At the phonons alone in r2SCAN, at 300 K level, LiSc3S4 (Cmmm) shows an electronic mean free path ℓ at T = 300 K calculated with r²SCAN of 5.4 nm. At the HSE06 level, ordered In0.75Ga0.25N (Cm) shows a volume of 14 Å³/atom. According to r2SCAN+rVV10, Sm(CO3)(OH) (P2_12_12_1) has a volume of 10 Å³/atom. According to Boltzmann equation in r2SCAN, with Te's mass set to 26.6, Na2Te (Fm-3m) (temperature: 300, mass of: Te, mass: 26.6) has a Tr(κ_ph)/3 at T = 300 K from the phonon Boltzmann equation at the r2SCAN level, with one atomic species assigned a different mass of 4.77 W/mK, a phonon thermal conductivity κ_ph in the highest-κ direction at 300 K, from the Boltzmann equation with r2SCAN and a modified mass for one element of 4.77 W/mK, a r2SCAN BTE phonon thermal conductivity κ_ph in the direction of poorest heat conduction at 300 K, with one element assigned a different mass of 4.77 W/mK, a lattice thermal conductivity anisotropy κ_max/κ_min at 300 K with one element's mass changed (BTE, r2SCAN) of 1.00, a mean phonon thermal conductivity of the isotopically pure crystal at 300 K from the Boltzmann transport equation in r2SCAN, with the mass of one element altered of 4.79 W/mK and an average frequency-normalised phonon broadening at 300 K from Boltzmann transport in r2SCAN with a modified mass for one element of 3.33 %. According to Boltzmann equation in r2SCAN, Li2EuSiS4 (I-42m) (remark: without scattering by spins) has a r2SCAN Boltzmann-transport lattice thermal conductivity anisotropy (highest/lowest direction) at 300 K of 1.12, a κ_lat along the lowest-conductivity axis (T = 300 K, BTE, r²SCAN) of 2.76 W/mK and a Tr(κ_L)/3 at 300 K from DFT (r2SCAN) and the Boltzmann transport equation of 2.99 W/mK. At the Boltzmann equation in PET-MAD, on a structure that the potential relaxed and DFT didn't level, ZnIn2SnP4 (I-42m) (temperature: 300, grain: 20) shows a mean LTC in 20 nm grains at 300 K from Boltzmann transport calculations using a machine-learned force field of 3.83 W/mK. At the r2SCAN level, YB12 (Fm-3m) shows a lowest principal plasma energy of 5.36 eV, a principal plasma energy ratio ħω_p,mid/ħω_p,max of 1, a solar absorptivity of a planar surface of 52 %, a light transmittance τ_v of a layer of thickness 10 nm under daylight illumination of 46 %, a localized surface plasmon resonance quality factor −ε_1/ε_2 at 633 nm of 0.00 and a reflectance at 633 nm of 29 %. At the r2SCAN level, NaFe2Si2 (I4/mmm) shows a maximum magnetic moment on an individual atom of 1.95 Bohr magnetons, a saturation magnetization of 0.53 T, an abs((N_↑ − N_↓)/(N_↑ + N_↓)) at E_F of 18 % and a min(E_non-FM) − E_FM of 7 meV per magnetic atom. At the HSE06 level, CaGeTe2 (Pm) shows a high-frequency dielectric constant ε_∞ of 11.45, a lowest optical phonon frequency at Γ of 49 1/cm and a maximum phonon frequency ω_max at Γ (with NAC) of 204 1/cm. At the r2SCAN level, Ti3S (Cmcm) shows a current spin polarization P (majority minus minority) of 0.00 %, a minimum plasma frequency over all directions of 2.36 eV, a plasma frequency maximized over polarization directions of 2.53 eV, a ρλ of 20.0 10⁻¹⁶ Ω m², a ρλ along the best axis of 18.8 10⁻¹⁶ Ω m² and a worst-axis ρλ product of 20.9 10⁻¹⁶ Ω m². According to r2SCAN, MgGeTeO6 (P-31c) has a volume of 11 Å³/atom. At the HSE06 level, Dy6Pt2O (P21/c) (remark: 4f levels left out) shows a computed electronic band gap of 0.0 eV. According to r2SCAN, the (111) face of Sc4Pd3Cu (P4/mmm) has an E_surf of 1.4 J m-2. According to HSE06, chalcopyrite MgSnP2 has a phonon thermal conductivity along a at 300 K from the BTE with HSE06 force constants of 19.15 W/mK, a HSE06 phonon thermal conductivity in the b direction at 300 K from Boltzmann transport theory of 19.15 W/mK, a HSE06 lattice thermal conductivity κ_lat in the c direction at 300 K from the phonon Boltzmann equation of 22.43 W/mK, a κ-weighted median phonon MFP (HSE06, BTE, 300 K) of 263.2 nm, a HSE06-BTE average κ_lat at 300 K with no isotope scattering of 21.48 W/mK and a 4-phonon scattering normalised by total scattering for heat-transporting modes at 300 K (phonon Boltzmann equation, HSE06 hybrid DFT) of 8.0 %. At the r2SCAN level, the (201) face of TiTcB2 (Pnma) shows an electron work function of 4.4 eV. At the r2SCAN level, Ba2ZnN2 (I4/mmm) shows a net magnetization of 0.0 Bohr magnetons per atom. At the r2SCAN+rVV10 level, Ag2GaBO4 (I-4) shows a compression modulus of 158 GPa. At the r2SCAN+rVV10 level, ordered MgTe0.5S0.5 (I-42d) shows a lattice contribution to the thermal conductivity along a at 300 K (Boltzmann transport, r2SCAN functional) of 8.57 W/mK, a BTE-calculated b-direction phonon thermal conductivity κ_ph at 300 K in r2SCAN of 8.57 W/mK, a phonon thermal conductivity along the c axis at 300 K from r2SCAN Boltzmann transport calculations of 8.22 W/mK, a r2SCAN BTE mean free path Λ_50 at 50% thermal conductivity accumulation at 300 K of 139.7 nm, an average LTC at 300 K excluding isotope scattering, from r2SCAN Boltzmann transport calculations of 8.78 W/mK and a four-phonon contribution to the total scattering rate of heat-carrying phonons at 300 K (BTE, r2SCAN) of 10.1 %. At the HSE06 level, SbCl5 (P6_3/mmc) shows a computed smallest valence-to-conduction band separation at the same k-point of 2.64 eV. According to r2SCAN, the (20-1) face of Zr4Ga2S (C2/m) has an E_surf of 1.6 J m-2. At the HSE06 level, MgGeAs2 (I-42d) shows a phonon thermal conductivity along a at 300 K from the BTE with HSE06 force constants of 14.98 W/mK, a HSE06 phonon thermal conductivity in the b direction at 300 K from Boltzmann transport theory of 14.98 W/mK, a HSE06 lattice thermal conductivity κ_lat in the c direction at 300 K from the phonon Boltzmann equation of 17.21 W/mK, a κ-weighted median phonon MFP (HSE06, BTE, 300 K) of 175.4 nm, a HSE06-BTE average κ_lat at 300 K with no isotope scattering of 16.09 W/mK and a 4-phonon scattering normalised by total scattering for heat-transporting modes at 300 K (phonon Boltzmann equation, HSE06 hybrid DFT) of 9.9 %. At the Meep, on r2SCAN level, PdSc2O4 (I4/mmm) shows a contrast for dense lines and spaces on the mask of 99.7 % and a two-pitch best-focus delta of the mask of 7.9 nm. At the HSE06 level, CuHg2InS4 (Pmn2_1) shows a HSE06 BTE lattice thermal conductivity κ_L in the best-conducting direction at 300 K of 1.91 W/mK. At the r2SCAN+rVV10 level, the (11-20) face of Ca4PdO6 (R-3c) shows an ionization energy of 4.3 eV.